Computed values

Li-for-Ti substitution in amorphous Ti42Si8N50, mean over sites; r2SCAN (remark: not checked against measurements; a learned potential made the glass; some hops differ from the host atom's; only 2 sites gave a value; sites were chosen for an easy hop of the host's atom); energy gained on bringing a Ti vacancy from far away to a neighbouring site 0.07 eV; vacancy-mechanism activation energy referenced to Ti self-diffusion, ΔE_m − E_b with E_b positive for attraction -1.04 eV